Calculated properties

Formula & Space group & System & Functional & Remark & Density of states within about 0.4 eV of the Fermi level [states/eV per atom] \\
\hline
NbW2MoS8 & Pmm2 & As substituting for S (next to 2 Mo and 1 W), 1 in 32 & r²SCAN+D3(BJ) & doubtful & 0.280 \\
Ga2NAs & Cm & - & PBE & - & 0.142 \\